Simulation summary

diamond cubic Si in No. 227, Bi$_{\mathrm{Si}}$ defect, in its lowest form at each charge
functional: hybrid DFT (HSE06)
remark: a charge isn't stable at this strain
formation enthalpy change of the defect in charge state 0 with -2% equibiaxial strain in the (001) plane: 163 meV
formation enthalpy change of the defect in charge state 0 with +2% equibiaxial strain in the (001) plane: -264 meV
strain-induced shift in formation energy for charge state q = 0, uniaxial stress along [110], ε = -1%: 40 meV
strain-induced shift in formation energy for charge state q = 0, uniaxial stress along [110], ε = +1%: -63 meV

rhombohedral LaAlO$_3$ in No. 167, Vac$_{\mathrm{O}}$-Vac$_{\mathrm{Al}}$, in its lowest form at each charge
functional: hybrid DFT (HSE06)
remark: rough, as the host's stress is far from linear; it may have changed its form; not checked against measurements
change in defect formation energy at -2% biaxial strain in the (001) plane for charge state -3, with the Fermi level at the VBM: 98 meV

wurtzite AlN in P63mc, C on N's site, in its lowest form at each charge
functional: hybrid DFT (HSE06)
remark: it may have changed its form; not checked against measurements
change in defect formation energy at -2% biaxial strain in the (001) plane for charge state +1, with the Fermi level at the VBM: -32 meV

monoclinic HfO$_2$ in No. 14, Vac$_{\mathrm{O}}$-Sn$_{\mathrm{Hf}}$, in its lowest form at each charge
functional: hybrid DFT (HSE06)
remark: it may have changed its form; not checked against measurements
formation enthalpy change of the defect in charge state 0 with -2% equibiaxial strain in the (001) plane: -181 meV

theta-CuAl$_2$, Ni$_{\mathrm{Al}}$ defect
functional: DFT-PBEsol
remark: it may have changed its form; not checked against measurements
change in defect formation energy at -2% biaxial strain in the (001) plane: -87 meV

rutile SnO$_2$, Vac$_{\mathrm{O}}$ defect, in its lowest form at each charge
functional: hybrid DFT (HSE06)
remark: the supercell may bias an open shell's anisotropy; a charge isn't stable at this strain; not checked against measurements
change in defect formation energy at -2% biaxial strain in the (001) plane for charge state +1, with the Fermi level at the VBM: -37 meV

HfZrO$_4$ in No. 7, F$_{\mathrm{O}}$ defect, an ordered alloy, in its lowest form at each charge
functional: hybrid DFT (HSE06)
remark: the supercell may bias an open shell's anisotropy; a charge isn't stable at this strain; not checked against measurements
formation enthalpy change of the defect in charge state 0 with -2% equibiaxial strain in the (001) plane: 38 meV

4H-SiC, O$_{\mathrm{i}}$-Cl$_{\mathrm{C}}$, in its lowest form at each charge
functional: hybrid DFT (HSE06)
remark: it may have changed its form; not checked against measurements
change in defect formation energy at -2% biaxial strain in the (001) plane for charge state +1, with the Fermi level at the VBM: 858 meV
change in defect formation energy at +2% biaxial strain in the (001) plane for charge state +1, with the Fermi level at the VBM: -841 meV

β-Si$_3$N$_4$, O$_{\mathrm{i}}$-O$_{\mathrm{N}}$, in its lowest form at each charge
functional: hybrid DFT (HSE06)
remark: a charge isn't stable at this strain; not checked against measurements
change in defect formation energy at -2% biaxial strain in the (001) plane for charge state -3, with the Fermi level at the VBM: 272 meV